First-principles data

* Mg-Hf-Ni compound Mg₂HfNi [Cmcm]: r2SCAN formation energy -0.22 eV/atom
* Cs2Ca2BiSb [P21/m]: r2SCAN+rVV10 formation energy -0.92 eV/atom
* indium aluminum phosphide (InAlP₂) [Pmn2₁]: r2SCAN formation energy -0.54 eV/atom
* PtBr₂F₂ [P2₁/c]: rev-vdW-DF2 formation energy -0.81 eV/atom
* strontium gallium nitride (Sr₃GaN₃) [P2₁/c]: r2SCAN+rVV10 formation energy -0.83 eV/atom
* K₄OS [Pnna]: HSE06 formation energy -1.03 eV/atom
* calcium tin oxide (CaSn₃O₇) [Cc]: HSEsol formation energy -1.97 eV/atom
* Pr12Ni5Tl [Immm]: r2SCAN formation energy -0.23 eV/atom